With r2SCAN, we obtain for the (111) Ba$_{2}$IrPtZn$_{6}$ surface [No. 225] (outermost layer half a layer of Pt, subsurface BaZn$_{3}$) a surface formation energy of 0.98 J/m^2. With HSE06, we obtain for In$_{2}$Se$_{5}$Sn$_{2}$ [No. 12] a theoretical E$_{g}$ (monolayer) of 0.96 eV. With r2SCAN, we obtain for the (010) NiSn$_{6}$Tm$_{2}$ surface [No. 65] (outermost layer 2 Sn, subsurface Ni) an E$_{vac}$ − E$_{F}$ of 4.40 eV. Calculations on the (11$\bar{2}$0) AsSr surface [No. 189] (outermost layer Sr, subsurface 2 Sr and 6 As, from the bulk band edges) with r²SCAN+rVV10 yield an E$_{vac}$ − E$_{VBM}$ of 1.85 eV. With r2SCAN, we obtain for the (100) In$_{3}$Rh surface [No. 136] (outermost layer 2 In, subsurface RhIn$_{2}$ and, on the other side, outermost layer RhIn$_{2}$, subsurface RhIn$_{2}$) an average surface energy of 0.97 J/m^2 and a half the trace of the mean surface stress tensor (tensile positive) of 1.2 N/m. With HSE06, we obtain for the (11$\bar{2}$0) AgF$_{6}$Ir surface [No. 148] (outermost layer F, subsurface F, from the bulk band edges) an electron affinity χ of 7.26 eV. Calculations on the (100) marcasite-type cobalt diarsenide surface (outermost layer As, subsurface Co) with r2SCAN yield a surface formation energy of 1.79 J/m^2. With RPA+ on HSE06's orbitals, we obtain for a neutral O vacancy in SnO2 (rutile, charge 0) (remark: this method missed its lab check) a ΔE$_{f}$ referenced to half a gas-phase O$_{2}$ molecule of 4.78 eV. Calculations on a vacant Mg site (VMg) in Ba$_{2}$C$_{6}$MgN$_{6}$O$_{6}$ [No. 148] with r²SCAN with HSE06 band edges (remark: further charges may be stable) yield a ZPL of the conduction-band-to-defect transition (initial charge state -1) of 4.14 eV, a d$_{FC}$ (electron capture, initial charge state -1) of 1.18 eV, an average phonon energy for electron capture in charge state -1 of 115 meV, a classical activation energy for non-radiative electron capture by a centre of charge -1 of 1.85 eV, a peak emission energy E$_{em}$ for electron capture at charge -1 (if radiative) of 2.96 eV and an emission linewidth at room temperature for electron capture by the -1 charge state of 0.88 eV. Calculations on the (01$\bar{1}$2) AlFe$_{3}$Ge surface [No. 166] (outermost layer FeAl, subsurface 2 Fe) with r2SCAN yield an average surface stress (f$_{xx}$ + f$_{yy}$)/2 (positive in tension) of 0.2 N/m. With r2SCAN, we obtain for Ti diffusing interstitially in hafnium silicate [No. 141] (zircon-type, 2+ charge state, unpaired electrons: 2) a [0 0 1] migration barrier of 0.29 eV and an upper limit on E$_{mig}$ for 3D diffusion of 2.74 eV. Calculations on the (10$\bar{1}$0) Cr$_{2}$MoO$_{9}$Sr$_{3}$ surface [No. 164] (outermost layer half a layer of O, subsurface SrCrO, 2 O and SrMoO, from the bulk band edges) with r²SCAN+U yield an E$_{vac}$ − E$_{VBM}$ of 5.40 eV. With r2SCAN, we obtain for the (111) strontium ferromolybdate surface [No. 225] (outermost layer Fe, subsurface SrO$_{3}$ and, on the other side, outermost layer SrO$_{3}$, subsurface Mo) an average surface energy of 1.24 J/m^2 and a half the trace of the mean surface stress tensor (tensile positive) of -0.9 N/m. With r²SCAN+rVV10 with HSE06 band edges, we obtain for Se vacancy in C15H15NSe2 [P-1] (site 2i at 0.29 0.69 0.33, in equilibrium with the phases into which the crystal would decompose) a formation energy with the Fermi level at midgap of 0.12 eV. With HSE06, we obtain for the (11$\bar{2}$3) huntite-type yttrium gallium borate surface (outermost layer O, subsurface 2 O, from the bulk band edges) an electron affinity χ of 1.62 eV. Calculations on a substitutional vanadium impurity at the Cu site in AlCdCuTe$_{3}$ [No. 8] with r²SCAN+rVV10 with HSE06 band edges yield a zero-phonon line energy E$_{ZPL}$ for capture of a hole by the defect with charge 0 of 1.16 eV, a reorganisation energy λ for hole capture by a centre of charge 0 of 0.13 eV, a PL band maximum ħω_max for radiative capture of a VBM hole in charge state 0 of 1.03 eV and a free-to-bound emission linewidth at room temperature (hole capture in charge state 0) of 0.19 eV. Calculations on the (001) Bi$_{6}$CaLa surface [No. 123] (outermost layer half a layer of Bi, subsurface CaBi) with r²SCAN+rVV10 yield an E$_{vac}$ − E$_{F}$ of 4.25 eV. With HSE06, we obtain for the (110) Ag$_{2}$In$_{2}$S$_{3}$Se surface [No. 5] (outermost layer Ag, subsurface S, from the bulk band edges) an electron affinity χ of 4.67 eV. Calculations on the (101) HfSnTa surface [No. 139] (outermost layer half a layer of Sn, subsurface Ta and, on the other side, outermost layer half a layer of Sn, subsurface Hf) with r2SCAN yield an average surface energy of 2.20 J/m^2 and a half the trace of the mean surface stress tensor (tensile positive) of 2.1 N/m. Calculations on a dilute Pt solute in L12 Mn3Ge [Pm-3m] with r2SCAN (remark: it replaces Ge; with a chemical potential of -0.48 eV for the replaced atom) yield a heat of solution ΔH$_{sol}$ from the pure element of -1.19 eV. With r2SCAN, we obtain for the (100) AuMg$_{5}$Rh$_{4}$ surface [No. 123] (outermost layer Rh$_{4}$Au, subsurface 5 Mg) an E$_{vac}$ − E$_{F}$ of 4.41 eV. Calculations on a substitutional Ni impurity at the Mg site (NiMg) in Al$_{2}$MgN$_{4}$Si [No. 121] (under the most favorable growth conditions for the defect) with r²SCAN with HSE06 band edges yield a formation energy at the VBM for charge state +2 of -0.43 eV, a formation energy at the VBM for charge state +1 of -0.34 eV, a formation energy at the VBM for charge state 0 of 1.20 eV, a formation energy at the VBM for charge state -1 of 4.80 eV and a formation energy at the VBM for charge state -2 of 9.84 eV. With r2SCAN, we obtain for the (101) surface plane of ErFe2Ge2 [I4/mmm, tetragonal] (outermost layer Er, subsurface Fe) an E$_{vac}$ − E$_{F}$ of 2.76 eV. With r²SCAN+rVV10, we obtain for the (100) GePdS$_{2}$Se surface [No. 12] (outermost layer S, subsurface S and Pd, from the bulk band edges) an electron affinity χ of 4.79 eV.